VNi6Al in P4/mmm, no. 123
functional: the RPA on formation and cohesion (on r2SCAN's orbitals)
ACFDT-RPA formation energy: -0.32 eV/atom

(101) CaMgPb surface in Pnma, no. 62
functional: r²SCAN
work function: 3.07 eV